We ran DFT (PBEsol) on tetragonal Zn₂Sb (P4/nmm) (in the unit cell of Cu₂Sb) and found that its near-Fermi-level density of states (DOS, window half-width ≈ 0.2 eV) is 0.333 states/eV per atom.
When tetragonal Ba₂TiSnO₆ (P4/mmm) (under uniaxial strain of +2.4% in the [001] direction) is calculated with PET-MAD-S 1.6 (machine-learned potential), the volume is 13.6 Å³ per atom.